Calculated properties

| Formula | Space group | Functional | Remark | Formation energy [eV per atom] |
|---|---|---|---|---|
| Ge2ScSbTe5 | R3m | LDA | doubtful: it includes the strain energy of another functional's geometry | -0.39 |
| NiRu₂Si₆ | #71 | r²SCAN | doubtful: it includes the strain energy of another functional's geometry | -0.36 |